DFT results

[HSE06] monoclinic zirconium oxide (space group P21/c), Ga_Zr–N_O, charge +1, spin 1/2, on the O site with 3 Zr at a mean 2.09 Å, about C1 symmetry, nucleus: Zr with 6 O at 2.03 to 2.30 Å and 1 N at 2.23 Å, 2.23 Å from the atom with the most spin (remark: this charge is never the stable one; the isotropic part is numerically unsure by about 3 MHz; the isotropic part lacks core polarization): isotropic component of the ⁹¹Zr hyperfine tensor = 7.68 MHz